First-principles data

| Compound | Symmetry | System | Method | DMFT average long-lived local moment per Mn atom [μ_B] |
|---|---|---|---|---|
| Li2MnCl4 | Imma, no. 74 | double counting: following, kelvin: 600 | PBEsol+DMFT at 600 K | 4.9 |